Li4OBr2 (space group I4/mmm), Mg at the Li position (10-fold site), on 1 of 36 sublattice sites
functional: r²SCAN+D3(BJ)
computed widest gap in the density of states around E_F: 4.566 eV
computed ε(lowest unoccupied) − ε(highest occupied): 0.245 eV

SrCu2O3 (space group Cmmm), P substituting for O (6-fold site), 1 in 18
functional: HSE
ΔE_sub: 4.92 eV

MoCo3Ni4 (space group I4/mmm), (100) surface, 6.9 Å film
functional: SevenNet-l3i5 (machine-learned potential)
surface formation energy: 2.41 J/m²

Cu4Al (10-11) (space group P-3m1), 9.0 Å thick layer
functional: GGA-PBEsol
density of states N(E) averaged over approximately E_F ± 0.2 eV: 0.378 states/eV per atom